Task: estimate the SevenNet-l3i5 (machine-learned potential) result for Ba3HfPb2O9 in P4/mmm, no. 123.
Answer: bulk modulus B_0 118 GPa